DFT results

Crystal	Symmetry	System	Functional	Remark	Result
W3VS7Se	Pm	neutral S vacancy (site 3 of 7), 24-atom cell, from the pure elements	HSE06+D3(BJ)	doubtful: it includes the strain energy of another functional's geometry	defect formation energy 3.6 eV
ScMnFe2C	P4/mmm	-	HSE06 hybrid DFT	-	D(E) averaged from about 0.4 eV below to about 0.4 eV above E_F 0.344 states/eV per atom; spin polarization near the Fermi level -15.22 %; highest spin moment of any atom 3.137 μ_B
HfInSe2	R3m	(11-20) slab, 5.4 Å film	MS0	-	D(E) averaged from about 0.2 eV below to about 0.2 eV above E_F 0.365 states/eV per atom
V8W	I4/mmm	-	r2SCAN meta-GGA	-	D(E) averaged from about 0.2 eV below to about 0.2 eV above E_F 1.477 states/eV per atom
Fe3AlSi2	P4/mmm	-	MACE-MPA-0 (machine-learned potential)	-	cell volume per atom 11 A^3/atom
Rb2NaP	P63/mmc	-	BLYP	-	frequency of the lowest Γ-point optical mode (negative values denote imaginary frequencies) 46.54 cm-1
TiSn2TaSe6S2	Pm	-	r²SCAN+D3(BJ)	-	cell volume per atom 24 A^3/atom
BaCa2Ti2H14	I4/mmm	V_H^0 (2-fold site), 38-atom cell	HSE06 hybrid DFT	-	average nearest-neighbor outward relaxation at the defect site 0.061 angstrom; maximum change in position of a host atom 1.922 angstrom
Mg2Ge3O8	P63mc	-	r2SCAN meta-GGA	-	a-axis lattice constant 5.749 angstrom; lattice constant c 9.318 angstrom
Cd2MgZn3S6	Pm	-	r2SCAN meta-GGA	doubtful: it includes the strain energy of another functional's geometry	energy relative to the composition-weighted average of CdZn2S3 and CdMg2S3 in their R3m forms 4.901 meV atom⁻¹
Rh3Si	I4/mcm	(101) slab, 8.6 Å film	HSEsol	-	WF 5.0 eV
MgZn2NiO4	Cmmm	-	HSE06 hybrid DFT	-	theoretical density 6.077 g/cm^3; average nearest-neighbor distance 2.115 angstrom; a-axis lattice constant 5.976 angstrom; b lattice parameter 8.467 angstrom; lattice constant c 3.000 angstrom; mean Mg–neighbor distance (6 nearest neighbors) 2.113 angstrom